Calculated properties

ScBAlN3 (P3m1) / DFT (PBEsol) / crystal density: 3.414 g/cm3 / avg. NN distance rNN: 1.762 angstrom / unit-cell parameter a: 3.039 angstrom / lattice parameter c: 7.588 angstrom / B-site bond length averaged over the 4 nearest neighbours: 1.751 angstrom
ordered HgS0.2Te0.8 (R3m) / DFT (PBEsol) / crystal density: 7.846 g/cm3 / avg. NN distance rNN: 2.738 angstrom / unit-cell parameter a: 4.524 angstrom / lattice parameter c: 55.37 angstrom / Hg-site bond length averaged over the 4 nearest neighbours: 2.773 angstrom
anti-litharge CuI / PBE+D3(BJ) / crystal density: 6.289 g/cm3 / avg. NN distance rNN: 2.646 angstrom / unit-cell parameter a: 4.023 angstrom / lattice parameter c: 6.215 angstrom / min. NN distance for Cu: 2.646 angstrom [lab value: CuI (marshite, F-43m): density 5.6 g/cm³ (given as specific gravity)]
Cu3PSb (Pmm2) / DFT (PBEsol) / crystal density: 6.885 g/cm3 / avg. NN distance rNN: 2.375 angstrom / unit-cell parameter a: 3.122 angstrom / b lattice parameter: 3.894 angstrom / lattice parameter c: 6.812 angstrom / Sb-site bond length averaged over the 6 nearest neighbours: 2.652 angstrom
La2VAlO6 (P4/mmm) / DFT (PBEsol) / crystal density: 6.727 g/cm3 / avg. NN distance rNN: 2.050 angstrom / unit-cell parameter a: 3.811 angstrom / lattice parameter c: 7.676 angstrom / V-site bond length averaged over the 6 nearest neighbours: 1.928 angstrom
Hf2Al3C4 (P63/mmc) / DFT (PBE) / crystal density: 7.546 g/cm3 / avg. NN distance rNN: 2.106 angstrom / unit-cell parameter a: 3.337 angstrom / lattice parameter c: 22.17 angstrom / Hf-site bond length averaged over the 6 nearest neighbours: 2.387 angstrom
Ni2OTe (P21/m) / DFT (PBE) / crystal density: 7.546 g/cm3 / avg. NN distance rNN: 2.186 angstrom / unit-cell parameter a: 6.234 angstrom / b lattice parameter: 3.082 angstrom / lattice parameter c: 6.292 angstrom / conventional-cell β: 108.2 °
ordered Sc0.625Al0.375N (P2/m), Pm chemical order, 54% hetero-pairs / DFT (PBE) / crystal density: 4.109 g/cm3 / avg. NN distance rNN: 2.134 angstrom / unit-cell parameter a: 5.395 angstrom / b lattice parameter: 3.091 angstrom / lattice parameter c: 10.26 angstrom / conventional-cell β: 99.53 °
LaGa2 (P6/mmm) / DFT (r2SCAN) / crystal density: 6.455 g/cm3 / avg. NN distance rNN: 2.766 angstrom / unit-cell parameter a: 4.291 angstrom / lattice parameter c: 4.491 angstrom / La-site bond length averaged over the 12 nearest neighbours: 3.344 angstrom [lab value: a = 4.32, c = 4.427 Å (C32)]
LiMgSn (P63/mmc) / DFT (PBE) / crystal density: 3.738 g/cm3 / avg. NN distance rNN: 2.952 angstrom / unit-cell parameter a: 4.939 angstrom / lattice parameter c: 6.306 angstrom / Mg-site bond length averaged over the 3 nearest neighbours: 2.852 angstrom
Zn3SSe2 (I-4m2) / DFT (PBEsol) / crystal density: 5.015 g/cm3 / avg. NN distance rNN: 2.387 angstrom / unit-cell parameter a: 3.923 angstrom / lattice parameter c: 16.61 angstrom / Zn-site bond length averaged over the 4 nearest neighbours: 2.402 angstrom
AlGaNAs (Cm) / DFT (r2SCAN) / crystal density: 4.708 g/cm3 / avg. NN distance rNN: 2.070 angstrom / unit-cell parameter a: 12.11 angstrom / b lattice parameter: 3.547 angstrom / lattice parameter c: 6.187 angstrom / conventional-cell β: 99.89 °
H2PbMoO6 (R-3) / DFT (PBE) / crystal density: 6.870 g/cm3 / avg. NN distance rNN: 1.568 angstrom / unit-cell parameter a: 4.778 angstrom / lattice parameter c: 14.72 angstrom / Pb-site bond length averaged over the 6 nearest neighbours: 2.229 angstrom
CsLiNb2S6 (R32) / DFT (PBEsol) / crystal density: 4.057 g/cm3 / avg. NN distance rNN: 2.506 angstrom / unit-cell parameter a: 6.662 angstrom / lattice parameter c: 16.55 angstrom / Cs-site bond length averaged over the 3 nearest neighbours: 3.145 angstrom
Sc3Y2N5 (R-3m) / DFT (PBE) / crystal density: 4.966 g/cm3 / avg. NN distance rNN: 2.322 angstrom / unit-cell parameter a: 3.309 angstrom / lattice parameter c: 40.49 angstrom / Y-site bond length averaged over the 6 nearest neighbours: 2.394 angstrom
CSi9 (I-4m2) / DFT (PBEsol) / crystal density: 2.469 g/cm3 / avg. NN distance rNN: 2.241 angstrom / unit-cell parameter a: 3.685 angstrom / lattice parameter c: 26.23 angstrom / C-site bond length averaged over the 4 nearest neighbours: 2.077 angstrom